Calculated properties

At the LC-ωPBE-D3(BJ)/SMD//B3LYP-D4 level, the Sn-N bond-breaking reaction in wet etching of an oxidized tin nitride surface (modeled as the cluster Sn(OH)₃-NHSn(OH)₃) by aqueous HF (3 additional explicit water molecules, 1 M etchant, pathway in which the metal first binds the incoming group) (remark: this method missed its lab check; the metal has fewer neighbors than in many solids, so may react far more easily than its film; the metal may hold too few waters; ωB97M-V's barriers on metals are below measured ones; forms with a further bridge, which can be much lower, were left out) shows a Gibbs free energy barrier at 25 °C (largest rise from the reactants or any preceding minimum) of 71.8 kJ/mol and a log10 of the pseudo-first-order Eyring rate constant per bond in s⁻¹ at 25 °C and 1 mol/L etchant of 0.2. According to PBE0-D3(BJ)/SMD//B3LYP-D4, the cleavage of the Si–O bond of Si(OH)F₂-OH by H₃PO₄ in the presence of H₃O⁺ in water (associative route in 1 M pre-associated etchant with 3 extra explicit solvent waters) (remark: this method missed its lab check) has a Gibbs free energy barrier at 25 °C (largest rise from the reactants or any preceding minimum) of 46.5 kJ/mol and a decadic logarithm of the Eyring–Polanyi rate per bond in s⁻¹ at 25 °C with the pre-formed etchant complex at 1 mol dm⁻³ of 4.6. According to ωB97M-V/C-PCM//B3LYP-D4, Ti–O bond cleavage in Ti(OH)₃-OTi(OH)₃ (TiO₂ cluster model) by HF₂⁻ and NH₄⁺ in aqueous solution (3 additional explicit water molecules, 1 M preassociated etchant, incoming ligand binds to the metal first) (remark: this method missed its lab check; B3LYP-D4 and ωB97M-V disagree, so the saddle may be misplaced; the metal has fewer neighbors than in many solids, so may react far more easily than its film; the metal may hold too few waters; ωB97M-V's barriers on metals are below measured ones; forms with a further bridge, which can be much lower, were left out) has a Gibbs free energy barrier at 25 °C (largest rise from the reactants or any preceding minimum) of 73.5 kJ/mol and a decadic logarithm of the Eyring–Polanyi rate per bond in s⁻¹ at 25 °C with the pre-formed etchant complex at 1 mol dm⁻³ of -0.1. At the r²SCAN-D4/SMD//B3LYP-D4 level, Y–O bond cleavage in Y(OH)F(H₂O)-OY(OH)₂(H₂O) (a cluster model of Y₂O₃) by HF together with H₃O⁺ in aqueous solution (explicit solvation by 3 further H2O, 1 mol/L etchant with its constituents already together, a pathway other than the lowest identified, initiated by coordination of the new group to the metal) (remark: this method missed its lab check; the metal has fewer neighbors than in many solids, so may react far more easily than its film; the metal may hold too few waters; ωB97M-V's barriers on metals are below measured ones; forms with a further bridge, which can be much lower, were left out) shows a Gibbs free energy barrier at 25 °C (largest rise from the reactants or any preceding minimum) of 51.1 kJ/mol. At the r²SCAN-D4/SMD//B3LYP-D4 level, OH⁻-mediated In–P bond scission in the InP model cluster In(OH)₂(H₂O)-PH₂ in water (1 further explicit water, etchant at 1 mol/L, a second alternative to the lowest path found, hydrolysis) (remark: this method missed its lab check; the metal has fewer neighbors than in many solids, so may react far more easily than its film; the metal may hold too few waters; with so few waters the barrier may be far off; ωB97M-V's barriers on metals are below measured ones) shows a Gibbs free energy barrier at 25 °C (largest rise from the reactants or any preceding minimum) of 109.3 kJ/mol. At the LC-ωPBE-D3(BJ)/SMD//B3LYP-D4 level, the water-phase oxidation of Si-Si in the silicon model cluster SiH(OH)₂-SiH₃ by H₂O₂ with the F⁻ anion (microsolvated by 3 additional waters, 1 M etchant with its components preassociated, oxidation via a stepwise route) (remark: this method missed its lab check) shows a Gibbs free energy barrier at 25 °C (largest rise from the reactants or any preceding minimum) of 81.6 kJ/mol and a decadic logarithm of the Eyring–Polanyi rate per bond in s⁻¹ at 25 °C with the pre-formed etchant complex at 1 mol dm⁻³ of -1.5. According to r²SCAN-D4/SMD//B3LYP-D4, the aqueous cleavage of the Ga-O bond of Ga(OH)2(H2O)-OSn(OH)3 (a cluster model of an oxide of In, Ga, Zn or Sn, such as IGZO or ITO) by H2O2 (keeping its O-O bond) (3 further explicit waters, etchant at 1 mol/L, an alternative to the lowest path found, direct path with no adduct) (remark: this method missed its lab check; the metal has fewer neighbors than in many solids, so may react far more easily than its film; the metal may hold too few waters; ωB97M-V's barriers on metals are below measured ones; forms with a further bridge, which can be much lower, were left out) has a Gibbs free energy barrier at 25 °C (largest rise from the reactants or any preceding minimum) of 41.2 kJ/mol. According to PBE0-D3(BJ)/SMD//B3LYP-D4, Si-O bond breaking by aqueous F⁻ etchant in the SiF₃-OHf(OH)₃ cluster model of Hf silicate (3 additional explicit H₂O, etchant at 1 mol L⁻¹, alternative pathway (associative) rather than the lowest found) (remark: this method missed its lab check; the metal has fewer neighbors than in many solids, so may react far more easily than its film; the metal may hold too few waters; forms with a further bridge, which can be much lower, were left out) has a Gibbs free energy barrier at 25 °C (largest rise from the reactants or any preceding minimum) of 41.2 kJ/mol. According to LC-ωPBE-D3(BJ)/SMD//B3LYP-D4, aqueous hydrolysis of the Si-O bond of Si(OH)₂-O in the ring Si(OH)₂O(SiH₂O) (a cluster model of strained SiO₂), assisted by NH₃ (3 additional explicit H₂O, etchant at 1 mol L⁻¹, alternative pathway (associative) rather than the lowest found) (remark: this method missed its lab check) has a Gibbs free energy barrier at 25 °C (largest rise from the reactants or any preceding minimum) of 22.7 kJ/mol. According to PBE0-D3(BJ)/SMD//B3LYP-D4, the cleavage of the In–N bond by HF in water for the InCl₂(H₂O)-NHIn(OH)₂(H₂O) cluster model of InN (3 additional explicit water molecules, 1 M etchant, pathway in which the metal first binds the incoming group) (remark: this method missed its lab check; the metal has fewer neighbors than in many solids, so may react far more easily than its film; the metal may hold too few waters; ωB97M-V's barriers on metals are below measured ones; forms with a further bridge, which can be much lower, were left out) has a Gibbs free energy barrier at 25 °C (largest rise from the reactants or any preceding minimum) of 60.7 kJ/mol and a log10 of the pseudo-first-order Eyring rate constant per bond in s⁻¹ at 25 °C and 1 mol/L etchant of 2.2. At the r²SCAN-D4/SMD//B3LYP-D4 level, the aqueous cleavage of the Si-O bond of Si(C(CH₃)₃)(OH)₂-OSiH₃ (a cluster model of a low-k film or a silane's monolayer) by HF with H₃O⁺ (associative route in 1 M pre-associated etchant with 3 extra explicit solvent waters) (remark: this method missed its lab check) shows a Gibbs free energy barrier at 25 °C (largest rise from the reactants or any preceding minimum) of 74.4 kJ/mol and a decadic logarithm of the Eyring–Polanyi rate per bond in s⁻¹ at 25 °C with the pre-formed etchant complex at 1 mol dm⁻³ of -0.2. At the PBE0-D3(BJ)/SMD//B3LYP-D4 level, NH₃-mediated hydrolytic cleavage of the Si–Si bond of the silicon model cluster Si(SiH₃)₃-SiH₃ in water (3 additional explicit H₂O, etchant at 1 mol L⁻¹, alternative pathway (associative) rather than the lowest found) (remark: this method missed its lab check) shows a Gibbs free energy barrier at 25 °C (largest rise from the reactants or any preceding minimum) of 109.6 kJ/mol. According to ωB97M-V/SMD//B3LYP-D4, Si-O bond rupture in the Si(CH₂SiH₃)(OH)₂-OSiH₃ model cluster by H₃PO₄-assisted water attack in aqueous solution, representing a low-k film or a silane monolayer (3 additional explicit H₂O, etchant at 1 mol L⁻¹, alternative pathway (associative) rather than the lowest found) (remark: this method missed its lab check) has a Gibbs free energy barrier at 25 °C (largest rise from the reactants or any preceding minimum) of 99.9 kJ/mol. At the r²SCAN-D4/SMD//B3LYP-D4 level, the wet-chemical step in which aqueous OH⁻ breaks the Si-Cl bond on post-halogen-etch silicon (modeled as the cluster Si(SiH₃)₃-Cl) (associative attack at 1 molar etchant, with 4 more water molecules included explicitly) (remark: this method missed its lab check; rough, as its top isn't a saddle) shows a Gibbs free energy barrier at 25 °C (largest rise from the reactants or any preceding minimum) of 31.1 kJ/mol and a log10 of the pseudo-first-order Eyring rate constant per bond in s⁻¹ at 25 °C and 1 mol/L etchant of 7.4. According to ωB97M-V/C-PCM//B3LYP-D4, the aqueous cleavage of the Si-Ge bond of SiH-Ge at a corner of a ten-atom cage cut from silicon and capped with H, as on a (111) face, with Si elsewhere (a cluster model of SiGe) by HF (3 further explicit waters, etchant at 1 mol/L, associative path) (remark: this method missed its lab check; rough, as its top isn't a saddle; ωB97M-V's barriers for Ge and SiGe are far above those from measured etch rates) has a Gibbs free energy barrier at 25 °C (largest rise from the reactants or any preceding minimum) of 130.8 kJ/mol and a log10 of the pseudo-first-order Eyring rate constant per bond in s⁻¹ at 25 °C and 1 mol/L etchant of -10.1. According to LC-ωPBE-D3(BJ)/SMD//B3LYP-D4, the aqueous oxidation of the Ge-Si bond of GeH3-SiH3 (a cluster model of SiGe) by H2O2 with HCl (3 further explicit waters, etchant at 1 mol/L, its parts already together, one-step oxidation) (remark: this method missed its lab check; ωB97M-V's barriers for Ge and SiGe are far above those from measured etch rates) has a Gibbs free energy barrier at 25 °C (largest rise from the reactants or any preceding minimum) of 152.9 kJ/mol and a decadic logarithm of the Eyring–Polanyi rate per bond in s⁻¹ at 25 °C with the pre-formed etchant complex at 1 mol dm⁻³ of -14.0. According to ωB97M-V/SMD//B3LYP-D4, the aqueous cleavage of the Ti-O bond of Ti(OSiH3)2(OH)-OSiH3 (a cluster model of a silicate of Ti) by HF2⁻ (3 further explicit waters, etchant at 1 mol/L, a path on which the metal first binds the new group) (remark: this method missed its lab check; rough, as its top isn't a saddle; the metal has fewer neighbors than in many solids, so may react far more easily than its film; the metal may hold too few waters; ωB97M-V's barriers on metals are below measured ones; forms with a further bridge, which can be much lower, were left out) has a Gibbs free energy barrier at 25 °C (largest rise from the reactants or any preceding minimum) of 45.3 kJ/mol and a log10 of the pseudo-first-order Eyring rate constant per bond in s⁻¹ at 25 °C and 1 mol/L etchant of 4.9. At the PBE0-D3(BJ)/SMD//B3LYP-D4 level, F⁻ attack on a Ge(OH)₃-OGe(OH)₃ cluster representing GeO₂ with Ge–O bond rupture in aqueous medium (no further explicit waters, etchant at 1 mol/L, associative path) (remark: this method missed its lab check; the vibrations don't confirm a saddle; with so few waters the barrier may be far off) shows a Gibbs free energy barrier at 25 °C (largest rise from the reactants or any preceding minimum) of 54.6 kJ/mol and a log10 of the pseudo-first-order Eyring rate constant per bond in s⁻¹ at 25 °C and 1 mol/L etchant of 3.2. According to ωB97M-V/SMD//B3LYP-D4, the aqueous cleavage of the Si-N bond of SiF3-NHSiH3 (a cluster model of silicon nitride) by OH⁻ (2 further explicit waters, etchant at 1 mol/L, an alternative to the lowest path found, associative path) (remark: this method missed its lab check; ωB97M-V's Si-N barriers are far below those from measured etch rates) has a Gibbs free energy barrier at 25 °C (largest rise from the reactants or any preceding minimum) of 69.5 kJ/mol. According to r²SCAN-D4/SMD//B3LYP-D4, the aqueous cleavage of the Al-As bond of Al(OH)2(H2O)-AsH2 (a cluster model of AlAs) by water (3 further explicit waters, in pure water, hydrolysis) (remark: this method missed its lab check; the metal has fewer neighbors than in many solids, so may react far more easily than its film; the metal may hold too few waters; ωB97M-V's barriers on metals are below measured ones) has a Gibbs free energy barrier at 25 °C (largest rise from the reactants or any preceding minimum) of 35.2 kJ/mol and a log₁₀(k_TST/s⁻¹) per bond (pure H₂O, 25 °C) of 6.6. According to ωB97M-V/C-PCM//B3LYP-D4, the aqueous cleavage of the Si-Si bond of SiF3-SiH(SiH3)2 (a cluster model of silicon) by HF2⁻ (3 further explicit waters, etchant at 1 mol/L, associative path) (remark: this method missed its lab check) has a Gibbs free energy barrier at 25 °C (largest rise from the reactants or any preceding minimum) of 52.5 kJ/mol and a log10 of the pseudo-first-order Eyring rate constant per bond in s⁻¹ at 25 °C and 1 mol/L etchant of 3.6. At the DLPNO-CCSD(T)/CBS//B3LYP-D4 plus ωB97M-V/SMD solvation level, hydrolysis by water of the Si-Si bond of SiH₃-SiH₃ in aqueous solution (cluster model of silicon) (no added explicit water, 1 mol L⁻¹ etchant, direct reaction path bypassing any adduct) (remark: this method missed its lab check) shows a Gibbs free energy barrier at 25 °C (largest rise from the reactants or any preceding minimum) of 186.3 kJ/mol and a log₁₀(k_TST/s⁻¹) per bond (pure H₂O, 25 °C) of -19.8. According to LC-ωPBE-D3(BJ)/SMD//B3LYP-D4, the cleavage of the Ge–O bond by HCl in water for the Ge(SiH₃)₃-OH cluster model of SiGe (associative route in 1 M pre-associated etchant with 3 extra explicit solvent waters) (remark: this method missed its lab check) has a Gibbs free energy barrier at 25 °C (largest rise from the reactants or any preceding minimum) of 24.4 kJ/mol and a decadic logarithm of the Eyring–Polanyi rate per bond in s⁻¹ at 25 °C with the pre-formed etchant complex at 1 mol dm⁻³ of 8.5. According to PBE0-D3(BJ)/SMD//B3LYP-D4, HF₂⁻(aq) with NH₄⁺(aq) cleaving the Si-Si bond of SiH₂-Si on an edge of a ten-atom silicon cluster capped with H modelling a (100) surface (associative route in 1 M pre-associated etchant with 3 extra explicit solvent waters) (remark: this method missed its lab check; rough, as its top isn't a saddle; B3LYP-D4 and ωB97M-V disagree, so the saddle may be misplaced) has a Gibbs free energy barrier at 25 °C (largest rise from the reactants or any preceding minimum) of 113.4 kJ/mol and a decadic logarithm of the Eyring–Polanyi rate per bond in s⁻¹ at 25 °C with the pre-formed etchant complex at 1 mol dm⁻³ of -7.1. According to ωB97M-V/SMD//B3LYP-D4, the aqueous oxidation of the Ge-Ge bond of GeH(OH)2-GeH3 (a cluster model of germanium) by H2O2 with HF (3 further explicit waters, etchant at 1 mol/L, its parts already together, multistep oxidation) (remark: this method missed its lab check; ωB97M-V's barriers for Ge and SiGe are far above those from measured etch rates) has a Gibbs free energy barrier at 25 °C (largest rise from the reactants or any preceding minimum) of 116.0 kJ/mol and a decadic logarithm of the Eyring–Polanyi rate per bond in s⁻¹ at 25 °C with the pre-formed etchant complex at 1 mol dm⁻³ of -7.5. According to ωB97M-V/SMD//B3LYP-D4, the cleavage of the Ge–Se bond by HCl in water for the GeH₂(OH)-SeGeH₃ cluster model of GeSe (associative route in 1 M pre-associated etchant with 3 extra explicit solvent waters) (remark: this method missed its lab check) has a Gibbs free energy barrier at 25 °C (largest rise from the reactants or any preceding minimum) of 57.3 kJ/mol and a decadic logarithm of the Eyring–Polanyi rate per bond in s⁻¹ at 25 °C with the pre-formed etchant complex at 1 mol dm⁻³ of 2.8. According to ωB97M-V/C-PCM//B3LYP-D4, the aqueous cleavage of the Si-O bond of Si-OH at a corner of the cube Si8O12, whose other corners bear H (a cluster model of SiO2) by water (helped by H3PO4) (associative attack at 1 molar etchant, with 3 more water molecules included explicitly) (remark: this method missed its lab check) has a Gibbs free energy barrier at 25 °C (largest rise from the reactants or any preceding minimum) of 87.7 kJ/mol and a log10 of the pseudo-first-order Eyring rate constant per bond in s⁻¹ at 25 °C and 1 mol/L etchant of -2.6. At the ωB97M-V/SMD//B3LYP-D4 level, Si–Si bond scission by OH⁻ in water for the silicon model cluster Si(SiH₃)(OH)₂–SiH₃ (no further explicit waters, etchant at 1 mol/L, associative path) (remark: this method missed its lab check; with so few waters the barrier may be far off) shows a Gibbs free energy barrier at 25 °C (largest rise from the reactants or any preceding minimum) of 52.3 kJ/mol and a log10 of the pseudo-first-order Eyring rate constant per bond in s⁻¹ at 25 °C and 1 mol/L etchant of 3.6. At the PBE0-D3(BJ)/SMD//B3LYP-D4 level, the aqueous-phase H₂O₂ oxidation of the SiF₃-SiH₂OH cluster model of Si at its Si-Si bond (3 more waters included explicitly, 1 mol dm⁻³ etchant, oxidation proceeds stepwise) (remark: this method missed its lab check) shows a Gibbs free energy barrier at 25 °C (largest rise from the reactants or any preceding minimum) of 33.3 kJ/mol and a log10 of the pseudo-first-order Eyring rate constant per bond in s⁻¹ at 25 °C and 1 mol/L etchant of 7.0. According to LC-ωPBE-D3(BJ)/SMD//B3LYP-D4, the oxidation of the Ge-Si linkage of the cluster GeH(SiH₃)(OH)-SiH₃, modelling SiGe, by aqueous CH₃COOOH in the presence of HF (microsolvated by 3 additional waters, 1 M etchant with its components preassociated, oxidation via a stepwise route) (remark: this method missed its lab check; ωB97M-V's barriers for Ge and SiGe are far above those from measured etch rates) has a Gibbs free energy barrier at 25 °C (largest rise from the reactants or any preceding minimum) of 99.4 kJ/mol and a decadic logarithm of the Eyring–Polanyi rate per bond in s⁻¹ at 25 °C with the pre-formed etchant complex at 1 mol dm⁻³ of -4.6. According to ωB97M-V/SMD//B3LYP-D4, the aqueous cleavage of the Si-O bond of Si-OH at a bridgehead of the cage Si(OSiH2O)3SiH (a cluster model of SiO2) by acid hydrolysis with H3O⁺ (associative attack at 1 molar etchant, with 3 more water molecules included explicitly) (remark: this method missed its lab check; probably too high, as the hydronium must stay beside the bond) has a Gibbs free energy barrier at 25 °C (largest rise from the reactants or any preceding minimum) of 83.5 kJ/mol, a log10 of the pseudo-first-order Eyring rate constant per bond in s⁻¹ at 25 °C and 1 mol/L etchant of -1.8 and a log10 of the bimolecular Eyring rate constant per bond (L mol⁻¹ s⁻¹, 25 °C, dilute limit) of -1.8. According to ωB97M-V/SMD//B3LYP-D4, the HF₂⁻-induced splitting of the Si–N bond of the water-solvated silicon nitride cluster SiF₃-NHSi(NH₂)₃ (3 additional explicit H₂O, etchant at 1 mol L⁻¹, alternative pathway (associative) rather than the lowest found) (remark: this method missed its lab check; ωB97M-V's Si-N barriers are far below those from measured etch rates) has a Gibbs free energy barrier at 25 °C (largest rise from the reactants or any preceding minimum) of 63.5 kJ/mol.